compound & symmetry & method & result \\
\hline
La$_2$MoN$_4$ & P2$_1$/c & r2SCAN & n-type DOS effective mass 2.3 m0; N$_C$ (300 K) 8.8e+19 per cm³; ΔE to next CB 0.01 eV; hole mass 1.7 m0; valence-band density-of-states effective mass 2.1 m0; N$_V$ (300 K) 7.8e+19 per cm³ \\
RbHoSeS & R3m & r2SCAN+rVV10 & n-type DOS effective mass 1.3 m0; N$_C$ (300 K) 3.8e+19 per cm³; ΔE to next CB 2.56 eV; hole mass 0.78 m0; valence-band density-of-states effective mass 1.6 m0; N$_V$ (300 K) 5.2e+19 per cm³ \\
ordered Ba$_{0.75}$Sr$_{0.25}$MoO$_4$ & P1 & r2SCAN & n-type DOS effective mass 4.2 m0; N$_C$ (300 K) 2.2e+20 per cm³; ΔE to next CB 0.07 eV; hole mass 5.7 m0; valence-band density-of-states effective mass 8.4 m0; N$_V$ (300 K) 6.1e+20 per cm³ \\
Rh$_2$O$_3$ & Pbca & r2SCAN & n-type DOS effective mass 2.3 m0; N$_C$ (300 K) 8.6e+19 per cm³; ΔE to next CB 0.00 eV; hole mass 4.6 m0; valence-band density-of-states effective mass 6.2 m0; N$_V$ (300 K) 3.9e+20 per cm³ \\
Ba$_2$CdIrO$_6$ & Fm$\bar{3}$m & r2SCAN & n-type DOS effective mass 3.5 m0; N$_C$ (300 K) 1.6e+20 per cm³; E(next same-spin CB) − E(lowest CB) 0.00 eV; hole mass 2.7 m0; valence-band density-of-states effective mass 3.4 m0; N$_V$ (300 K) 1.6e+20 per cm³ \\
Li$_2$Pb(OH)$_6$ & P2$_1$/c & r2SCAN & n-type DOS effective mass 0.64 m0; N$_C$ (300 K) 1.3e+19 per cm³; ΔE to next CB 0.68 eV; hole mass 11 m0; valence-band density-of-states effective mass 18 m0; N$_V$ (300 K) 1.9e+21 per cm³ \\
ordered K$_{2.5}$Na$_{0.5}$OCl & Amm2 & r2SCAN+rVV10 & n-type DOS effective mass 0.43 m0; N$_C$ (300 K) 7.1e+18 per cm³; ΔE to next CB 1.84 eV; hole mass 2.2 m0; valence-band density-of-states effective mass 7.4 m0; N$_V$ (300 K) 5.1e+20 per cm³ \\
AgCuS & Cmcm & r2SCAN & n-type DOS effective mass 1.0 m0; N$_C$ (300 K) 2.6e+19 per cm³; ΔE to next CB 0.92 eV; hole mass 0.52 m0; valence-band density-of-states effective mass 0.74 m0; N$_V$ (300 K) 1.6e+19 per cm³ \\
YTa$_7$O$_{19}$ & P$\bar{6}$c2 & r2SCAN & n-type DOS effective mass 8.4 m0; N$_C$ (300 K) 6.1e+20 per cm³; ΔE to next CB 0.00 eV; hole mass 8.6 m0; valence-band density-of-states effective mass 11 m0; N$_V$ (300 K) 9.3e+20 per cm³ \\
C$_{20}$H$_{14}$I$_2$N$_4$O$_2$ & P$\bar{1}$ & r2SCAN+rVV10 & n-type DOS effective mass 3.1 m0; N$_C$ (300 K) 1.4e+20 per cm³; ΔE to next CB 0.23 eV; hole mass 2.2 m0; valence-band density-of-states effective mass 5.1 m0; N$_V$ (300 K) 2.9e+20 per cm³ \\
Cu$_4$OF$_6$ & P1 & r2SCAN & n-type DOS effective mass 8.4 m0; N$_C$ (300 K) 6.1e+20 per cm³; E(next same-spin CB) − E(lowest CB) 0.13 eV; energy of the opposite-spin conduction band minimum above the CBM 0.13 eV; hole mass 17 m0; valence-band density-of-states effective mass 11 m0 \\
KMnP$_3$O$_9$ & R3 & r2SCAN+U & n-type DOS effective mass 0.55 m0; N$_C$ (300 K) 1e+19 per cm³; E(next same-spin CB) − E(lowest CB) 1.09 eV; hole mass 30 m0; valence-band density-of-states effective mass 17 m0; N$_V$ (300 K) 1.7e+21 per cm³ \\